DFT results

Pb3CdSe4 [R-3m, no. 166] was studied in PET-MAD-S 1.6 (machine-learned potential), where its volume equals 27.8 Å³ per atom. Ag4TiTe4 [I-42m, no. 121] was studied in PET-OMAD-S+D3(BJ) (machine-learned potential), where its volume equals 27.0 Å³ per atom. Within HSE06 hybrid DFT, HfVGa [Imma, no. 74] is found to have a formation energy of -0.37 eV per atom. Within MS-PBEl, Ti2NbSi2 [P4/mbm, no. 127] is found to have a formation energy of -0.73 eV per atom. Mg3Zn5S7Se [P3m1, no. 156] was studied in optB88-vdW, where its calculated smallest direct gap equals 1.708 eV. Pd2P [Fm-3m, no. 225] was studied in DFT-LDA, where its density of states within about 0.2 eV of the Fermi level equals 0.672 states/eV per atom, its mean Fermi velocity equals 5.724 10⁵ m/s, its shear modulus (Hill average) equals 36.99 GPa, its Young's modulus (Hill average) equals 104.3 GPa, its elastic constant C11 equals 228.8 GPa and its elastic constant C12 equals 176.4 GPa. Within PET-OMAD-S (machine-learned potential), Mo3AlGa2Sb3 [Fmm2, no. 42] is found to have a volume of 16.9 Å³ per atom. MgCdPt2In2 [P-4m2, no. 115] ((001)-plane biaxial strain: +1%) was studied in HSE06 hybrid DFT (remark: doubtful), where its energy relative to the unstrained cell equals 1.127 meV/atom.